{"formula": "tetragonal PbTiO3(001) film (space group P4mm) between two short-circuited RuO2-terminated SrRuO3(001) electrodes", "case": "17 cation planes thick, ending in PbO, cubic perovskite SrRuO3 strained to fit the film, abrupt single-domain model, with Sr in place of all the outermost cations at its top interface", "xc": "LDA on r2SCAN+rVV10 geometries", "remark": "not checked against measurements", "energy per unit area for upward polarization relative to downward [J/m^2]": -0.14}
{"formula": "4H-SiC", "sg": "P63mc", "case": "B on Si's site next to interstitial C, 4H polytype, charge 0, Cs symmetry, local vibrational mode: the 4th highest of 5, mostly of atoms other than the defect's C and B, in a phonon gap", "xc": "r2SCAN", "remark": "its lab check passed, but had no case like this", "harm. freq. [1/cm]": 718, "ω_harm (¹²C → ¹³C at one C 1.52 Å from defect C) [1/cm]": 703}
{"formula": "amorphous SiO2 with 4.1 OH per nm²", "case": "reaction O-H* + Ru(EtCp)(dmpd) → O-Ru(EtCp)* + Hdmpd (Ru(EtCp)(dmpd) = (2,4-dimethylpentadienyl)(ethylcyclopentadienyl)ruthenium) at a full inhibitor layer of (dimethylamino)trimethylsilane (bound by SiMe3(NMe2) + H* → SiC3H9* + C2H7N; 2.8 per nm²), less one molecule per cell,, 1.45 nm² cell", "xc": "r2SCAN+rVV10", "remark": "not checked against measurements; one patch of a glass that a learned potential made; the slab has a lower form", "final-state energy with products adsorbed, relative to reactants at infinite separation [eV]": -0.07, "ΔEr for non-interacting reactants going to non-interacting products [eV]": 1.33}
{"formula": "cluster of 6 W atoms on bare CoSi2(111) ending in Si-Co-Si", "case": "lowest-energy non-flat-lying structure", "xc": "r2SCAN+rVV10", "shortest intracluster W–W distance [Å]": 2.46, "shortest bond length to surface Si [Å]": 2.47, "cluster charge by Bader (QTAIM) partitioning [e]": 1.64, "net Hirshfeld spin moment of the cluster [Bohr magnetons]": 0.0, "E_adh, frozen free-cluster reference (positive = bound) [eV]": 20.44}
{"formula": "rhombohedral LiNbO3", "sg": "#161", "case": "tungsten interstitial, using elemental reference phases for the atomic chemical potentials", "xc": "HSE06", "remark": "a lower state may be missing; the guest may have taken a host atom's site; a hybrid suits this metal reservoir poorly; not checked against measurements", "formation energy (charge +5, Fermi level at VBM) [eV]": -15.65, "formation energy (charge +3, Fermi level at VBM) [eV]": -8.20, "formation energy (charge +2, Fermi level at VBM) [eV]": -4.25}
{"formula": "Si dangling bond (three C back bonds) near the interface of SiO2 with the polar faces of 4H-SiC", "case": "0.8 Å into the 4H-SiC from interface 1, the Si face, (0001), of 4H-SiC against SiO2, total charge 0, reaction: Si-Cl + H2O → Si-OH + HCl", "xc": "r2SCAN + harmonic transition-state theory", "remark": "one path at one site in one model; an end point may not be fully relaxed; the path dips below its end; only H's modes are counted, with one too many at the saddle; no tunnelling; not checked against measurements", "H/D KIE for the reverse step at 125 °C": 0.5, "H/D KIE for the reverse step at 400 °C": 0.7}
{"formula": "cyclo-C(CCH2)CHCHCHCH adsorption structure on IrAl(110) with Al/Ir surface termination", "xc": "r2SCAN+rVV10//rev-vdW-DF2", "remark": "the same calculation in rev-vdW-DF2 missed its lab check", "adsorbate binding energy (negative = attractive) [eV]": -3.54, "E_f (vs. CH4(g), H2(g)) [eV]": 7.87}
{"formula": "bare a-InGaZnO4", "case": "O atom (bonded to C, and to Zn of the surface) of intact adsorbed W(CO)6, adsorbate coverage of 0.86 per nm²", "xc": "r2SCAN ΔSCF on r2SCAN+rVV10 geometries", "remark": "its lab check passed, but had no case like this; one small patch, and a learned potential made the glass; a bond of the surface opens", "O 1s binding energy (referenced to the vacuum level of the adsorbate-free surface, calibrated to one measured line) [eV]": 537.71, "O 1s binding energy shift relative to the substrate peak [eV]": 1.67, "initial-state component of the O 1s binding energy shift with respect to the substrate line [eV]": 1.16, "relaxation contribution to the O 1s chemical shift with respect to the substrate peak [eV]": 0.51}
{"formula": "bare TiN(100) surface", "case": "reaction MoO2Cl2 → MoO2Cl2* (between the inhibitors) at a full inhibitor layer of pivalic acid (bound by tBuCOOH → C5H9O2* + ½ H2; 3.9 per nm²), less one molecule per cell,, surface cell area 1.78 nm²", "xc": "r2SCAN+rVV10", "remark": "not checked against measurements; the top may be a constrained point on the way into the layer", "transition-state level, with the zero of energy at the separated reactants [eV]": -0.60}
{"formula": "H-covered Si0.5Ge0.5(001)-2×1, strained to the lattice of Si (−2.0%)", "case": "reaction SiCl2(g) + H* → SiHCl2* (insertion in a surface bond) at a surface Si atom, 2.36 nm² cell", "xc": "transition-state theory on HSE06-D3(BJ)//r2SCAN+rVV10", "remark": "not checked against measurements; one random arrangement of the alloy", "log10 of the number of barrier crossings per second per free site from the gas at 1 Torr, 400 °C": 2.2, "log10 of the number of barrier crossings per second per free site from the gas at 1 Torr, 600 °C": 2.0, "log10 of the number of barrier crossings per second per free site from the gas at 1 Torr, 800 °C": 2.0, "log10 of the number of barrier crossings per second per free site from the gas at 1 Torr, 1000 °C": 2.0, "log₁₀ of the first-order rate constant for reaction from the adsorbed state, in s⁻¹, at 400 °C": 6.5, "log₁₀ of the first-order rate constant for reaction from the adsorbed state, in s⁻¹, at 600 °C": 7.8}
{"formula": "amorphous mixed oxide of indium, gallium and zinc in the atomic proportions 1:2:1", "case": "O atom (bonded to 2 In, 1 Ga and 1 Zn; to 1 In, 1 Ga and 1 Zn without the defect; 2.42 Å from the defect) at an O vacancy holding two H (charge +2; as one H on metal and a hydroxyl; the missing O was bonded to 1 In, 2 Ga and 1 Zn; nearest metals Zn at 1.8 Å, In at 2.0 Å, Ga at 2.4 Å, Ga at 2.8 Å and Ga at 3.2 Å)", "xc": "HSE06 on r2SCAN geometries", "remark": "such values missed their lab check; a learned potential made the glass; includes a lasting rearrangement of the glass", "NQCC C_Q for ¹⁷O [MHz]": -2.72}
{"formula": "HF2⁻ attack on a SiH(GeH3)(OH)-GeH3 cluster representing SiGe with Si–Ge bond rupture in aqueous medium", "case": "microsolvated by 3 extra waters, 1 mol/L etchant, associative route", "xc": "r2SCAN-D4/SMD//B3LYP-D4", "remark": "this method missed its lab check; the change with temperature is unreliable; a lower path may exist; ωB97M-V's barriers for Ge and SiGe are far above those from measured etch rates", "log10 k (Eyring, per bond, k in s⁻¹, 80 °C, 1 M etchant)": 4.7}